| Compound | Symmetry | Case | Method | Remark | Result |
|---|---|---|---|---|---|
| tetragonal BiTaK2O6 | P4/mmm | - | DFT-LDA | - | electronic DOS in a window of about ±0.2 eV centered on the Fermi energy 0.230 states/eV per atom |
| BiVS4 | P2/m | +3% biaxial strain in the (100) plane, other dimensions held | PBE+D3(BJ) | - | electronic DOS in a window of about ±0.2 eV centered on the Fermi energy 0.401 states/eV per atom; spin polarization near the Fermi level 48.18 %; E_strained − E_unstrained 16.89 meV/atom; average in-plane stress (tensile positive) 4.364 GPa |
| orthorhombic Pd4Pt2GeSi2 | Amm2 | +1.6% uniaxial strain along [001] | r2SCAN meta-GGA | - | electronic DOS in a window of about ±0.2 eV centered on the Fermi energy 0.197 states/eV per atom |
| Ta2W | Fmmm | +1.5% uniaxial strain along [100] | DFT-LDA | - | electronic DOS in a window of about ±0.2 eV centered on the Fermi energy 0.859 states/eV per atom; average v_F 5.987 10⁵ m/s; E_strained − E_unstrained 2.910 meV/atom; uniaxial stress (tension positive) 3.693 GPa |
| hexagonal NbP | P63/mmc | started as wurtzite | r2SCAN meta-GGA | - | electronic DOS in a window of about ±0.2 eV centered on the Fermi energy 0.485 states/eV per atom |
| Ag2PdSn | Pm | +0.8% uniaxial strain along [100] | DFT (PBE) | - | electronic DOS in a window of about ±0.2 eV centered on the Fermi energy 0.377 states/eV per atom; E_strained − E_unstrained 0.171 meV/atom; uniaxial stress (tension positive) 0.408 GPa |
| VSn2 | P6222 | - | revTPSS | - | electronic DOS in a window of about ±0.2 eV centered on the Fermi energy 0.543 states/eV per atom; spin polarization near the Fermi level 8.59 %; largest local spin magnetic moment μ_spin 0.878 Bohr magnetons |
| rhombohedral Ta2SiS2 | R-3m | -1.5% biaxial strain in the (0001) plane, other dimensions held | DFT (PBE) | - | electronic DOS in a window of about ±0.2 eV centered on the Fermi energy 0.387 states/eV per atom |
| monoclinic PdHfSe4 | P2/m | - | rVV10 | doubtful | electronic DOS in a window of about ±0.2 eV centered on the Fermi energy 0.250 states/eV per atom |
| tetragonal Al2Ga | I4/mmm | at 2.5 GPa | MS2 | - | electronic DOS in a window of about ±0.2 eV centered on the Fermi energy 0.382 states/eV per atom |
| YGa2 | P6/mmm | - | DFT-LDA | - | electronic DOS in a window of about ±0.2 eV centered on the Fermi energy 0.403 states/eV per atom; average v_F 6.409 10⁵ m/s |
| rhombohedral ScSbSeTe2 | R3m | -1% biaxial strain in the (0001) plane | PBE+D3(BJ) | doubtful | electronic DOS in a window of about ±0.2 eV centered on the Fermi energy 0.027 states/eV per atom |
| gamma-Ni3Mo | - | - | DFT (PBEsol) | - | electronic DOS in a window of about ±0.2 eV centered on the Fermi energy 0.791 states/eV per atom |
| Heusler LuCu2In | Fm-3m | - | RPBE | - | electronic DOS in a window of about ±0.2 eV centered on the Fermi energy 0.357 states/eV per atom; average v_F 7.176 10⁵ m/s |
| CoIr2NiSi4 | Pm | -1% biaxial strain in the (001) plane | DFT (PBEsol) | - | electronic DOS in a window of about ±0.2 eV centered on the Fermi energy 0.297 states/eV per atom |
| hexagonal AlSc2As3 | P-6m2 | - | PBE+SOC | - | electronic DOS in a window of about ±0.2 eV centered on the Fermi energy 0.196 states/eV per atom |